Computed values

Q: What does r²SCAN give for Na<sub>2</sub>BaMg(PO<sub>4</sub>)<sub>2</sub> [P-3]?
A: The formation energy per atom is -2.81 eV per atom.

Task: estimate the r²SCAN result for GdNi<sub>3</sub> [R-3m].
Answer: formation energy per atom -0.32 eV per atom